stannite Cu$_{2}$CdGeSe$_{4}$ (space group I$\bar{4}$2m) by B3PW91 => calculated bandgap energy 1.15 eV [lab value: band gap = 1.29 eV (stannite, 300 K, indirect)]